Calculated properties

* InGaZnO₄ with an amorphous structure, O atom (bonded to 2 In and 1 Zn; 3.91 Å from the defect) at interstitial H (charge -1; as a hydroxyl; nearest metals Zn at 2.4 Å, Ga at 2.7 Å, In at 2.8 Å, In at 2.9 Å and Zn at 3.3 Å): r²SCAN (remark: not checked against measurements; a learned potential made the glass; metals trap two of the electrons, and in HSE06 such forms are almost never as stable as charge +1; includes a lasting rearrangement of the glass; without the cell's charged background, about 0.2 eV higher per unit of positive charge; with the core hole its sign may differ) initial-state O 1s core-level shift (CLS) from the mean O binding energy in the defect-free film -0.08 eV, O 1s BE shift (initial state only, same atom, defective minus pristine) 0.20 eV